Calculated properties

DFT (LDA) gives CuMn2InTe4 (space group I-42m) (remark: doubtful) an effective mass of electrons of 0.23 m_e. DFT-HSE06 gives tetragonal Zr₂GeAs₃ (space group P-4m2, no. 115) (remark: doubtful: it includes the strain energy of another functional's geometry) a formation energy of -0.92 eV atom⁻¹. DFT-r2SCAN gives Pd2ZrPb3 (space group Fmm2) a DOS within ~0.2 eV of E_F of 0.530 states/eV per atom, a G_H of 21.34 GPa, a Hill-averaged Young's modulus of 59.16 GPa, a ν_VRH of 0.386, an aggregate compressional wave velocity V_P of 3.175 km/s and a v_t (polycrystal) of 1.366 km/s. rVV10 predicts that C10H14O4Pt (space group P-1) has a calculated smallest direct gap of 2.350 eV. HISS gives Al8P5As3 (space group Pm) a calculated smallest direct gap of 2.428 eV. DFT-r2SCAN predicts that monoclinic Hf₂ZrO (space group Cc, no. 9) (+0.5% biaxial strain in the (001) plane) has a longest O bond length in the first coordination shell of 2.279 Å and a strain component in the direction normal to (001) of -0.351 %. r2SCAN+D3(BJ) gives Pt2S3Te (space group P3m1) a volume of 20.0 A^3/atom. DFT-r2SCAN gives monoclinic In₂AlPAs₂ (space group Pm, no. 6) (+1% uniaxial strain along [001]) a direction-averaged hole mass m_h (harmonic mean) of 0.155 m_e, a ΔE vs. the undeformed cell of 0.915 meV/atom and a uniaxial stress σ (positive in tension) of 1.157 GPa. DFT-PBEsol predicts that triclinic ZrTa₃Pt₂Ge₄ (space group P-1, no. 2) has a volume of 16.5 A^3/atom. PET-OMat-S (machine-learned potential) gives rhombohedral Y₂Zr₂Rh₃ (space group R-3m, no. 166) a volume of 21.4 A^3/atom. DFT (LDA) predicts that rhombohedral Li₄PbP₂ (space group R-3m, no. 166) has a DOS within ~0.2 eV of E_F of 0.326 states/eV per atom. MACE-MPA-0 (machine-learned potential) gives orthorhombic MgSnHfO₄ (space group Imma, no. 74) (remark: without LO-TO splitting) a highest Γ-point phonon frequency of 624 cm⁻¹. PET-OMat-S (machine-learned potential) gives hexagonal TaVGe (space group P-62m, no. 189) a formation energy of -0.36 eV atom⁻¹. DFT-r2SCAN gives LaTa2Ge2 (space group I4/mmm) (+0.75% biaxial strain in the (100) plane) a DOS within ~0.2 eV of E_F of 0.299 states/eV per atom, a ΔE vs. the undeformed cell of 1.035 meV/atom and a mean in-plane stress σ_∥ (positive = tensile) of 1.039 GPa. DFT-r2SCAN gives orthorhombic VNi₃Se₄ (space group Ima2, no. 46) (remark: doubtful: the cells may be in different spin or electronic states, so their differences needn't come from the stated change) a DOS within ~0.4 eV of E_F of 0.677 states/eV per atom and an E − E(P-43m ordering) of 77.34 meV/atom. DFT-PBEsol predicts that monoclinic Ca₂HgO₂Cl₂ (space group C2/m, no. 12) has a direction-averaged hole mass m_h (harmonic mean) of 1.445 m_e. OFR2 gives orthorhombic VNb₂WSe₈ (space group Pmm2, no. 25) a DOS within ~0.4 eV of E_F of 0.397 states/eV per atom and a maximum spin magnetic moment on a single atom of 1.251 μB. DFT-r2SCAN gives tetragonal Y₂Cu₄As₅ (space group I4/mmm, no. 139) (+0.8% uniaxial strain along [110]) a volume of 17.8 A^3/atom. DFT-PBEsol predicts that rhombohedral CoPt₂Pd₃ (space group R32, no. 155) has a net magnetization of 0.65 Bohr magnetons per atom. MACE-MPA-0 (machine-learned potential) predicts that Ru2Ni (space group Pnma) has a volume of 13.0 A^3/atom. LDA (VWN) predicts that VPtSe2Te2 (space group P-3m1) (on the lattice of TaPtSe2Te2) has a DOS within ~0.2 eV of E_F of 0.471 states/eV per atom, a spin polarisation near the Fermi level of 23.92 % and a maximum spin magnetic moment on a single atom of 0.944 μB. DFT (LDA) predicts that Hf2TiWC4 (space group C2/m) (remark: doubtful: it includes the strain energy of another functional's geometry) has a formation energy of -0.76 eV atom⁻¹. DD-r2SCANH predicts that monoclinic ordered Al₀.₅Ga₀.₅Te (space group Cm, no. 8) (-3% biaxial strain in the (001) plane) has a calculated electronic band gap of 1.91 eV. WC predicts that rhombohedral InAl₄As₄Sb (space group R3m, no. 160) has a calculated smallest direct gap of 0.565 eV. DFT-r2SCAN gives tetragonal Sc₃TaCo₄ (space group P4/mmm, no. 123) (-2% biaxial strain in the (001) plane) a cell parameter a of 3.012 Å, a c of 12.89 Å, a mass per unit volume of 7.831 g/cm^3, a mean nearest-neighbour (NN) spacing of 2.614 Å, a minimum first-shell distance around Ta of 2.548 Å and a longest Ta bond length in the first coordination shell of 2.548 Å. HSE12 gives rhombohedral Ag₄CuBr₅ (space group R3m, no. 160) a calculated electronic band gap of 2.56 eV. r2SCAN+D3(BJ) gives TaW3Se8 (space group Pmm2) (-0.8% biaxial strain in the (010) plane) a volume of 20.6 A^3/atom. DFT-PBEsol gives tetragonal Nb₅Zn (space group P4/mmm, no. 123) (remark: doubtful: the cell is unstable against strain in DFT) an elastic modulus C11 of 265.8 GPa, an elastic modulus C12 of 153.0 GPa, an elastic modulus C13 of 114.1 GPa, an elastic modulus C33 of 259.9 GPa and an elastic modulus C44 of 47.76 GPa. PET-OMAD-S (machine-learned potential) predicts that tetragonal Sc₂MoO₆ (space group I-42m, no. 121) (remark: without LO-TO splitting) has a highest Γ-point phonon frequency of 940 cm⁻¹. rigid-ion Morse (force field) predicts that tetragonal ordered Ge₀.₅Si₀.₅O₂ (space group P-42₁m, no. 113) (+0.8% biaxial strain in the (001) plane) has a volume of 9.0 A^3/atom. SCAN+rVV10 predicts that trigonal CrV₂MoN₄ (space group P-3m1, no. 164) (-1% biaxial strain in the (0001) plane) has a DOS within ~0.2 eV of E_F of 0.333 states/eV per atom, a ΔE vs. the undeformed cell of 4.371 meV/atom and a mean in-plane stress σ_∥ (positive = tensile) of -8.314 GPa. DFT-HSE06 gives LaBi (space group P4/mmm) (at 1.5 GPa) a DOS within ~0.2 eV of E_F of 0.461 states/eV per atom.